First-principles data

With ωB97X-D3(BJ), we obtain for the product complex of the gas-phase ligand exchange Co(acac)2 + AlH(CH3)2 → CoH(acac) + Al(acac)(CH3)2 (quartet; acac: acetylacetonate) a separation of the aluminum and oxygen atoms between which the reaction forms a bond of 1.87 Å and an Al-O MBO (bond formed on reaction) of 1.18.

With ωB97X-D3(BJ), we obtain for the reactant complex of the gas-phase ligand exchange Cu(dmap)2 + Al(CH3)2Cl → Cu(dmap)Cl + Al(dmap)(CH3)2 (doublet; dmap: 1-dimethylamino-2-propoxide) a separation of the aluminum and oxygen atoms between which the reaction forms a bond of 1.84 Å and an Al-O MBO (bond formed on reaction) of 0.61.

With ωB97X-D3(BJ), we obtain for the transition state of the gas-phase ligand exchange Cu(acac)2 + Al(C2H5)3 → Cu(C2H5)(acac) + Al(C2H5)2(acac) (doublet path, step 2 of 2; acac: acetylacetonate) a separation of the aluminum and oxygen atoms between which the reaction forms a bond of 1.83 Å and an Al-O MBO (bond formed on reaction) of 0.89.

Calculations on the product complex of the gas-phase ligand exchange Al(CH3CH(CH3)O)(CH3)2 + GeH4 → AlH(CH3)2 + GeH3OCH(CH3)2 (singlet) with ωB97X-D3(BJ) yield a distance between the Al and O atoms whose bond is broken in the reaction of 1.94 Å, a Mayer bond order for the aluminum–oxygen bond that undergoes cleavage in the reaction of 0.46, a distance between the Ge and H atoms whose bond is broken in the reaction of 2.57 Å, a Mayer bond order for the germanium–hydrogen bond that undergoes cleavage in the reaction of 0.11, a separation of the aluminum and hydrogen atoms between which the reaction forms a bond of 1.63 Å and an Al-H MBO (bond formed on reaction) of 0.83.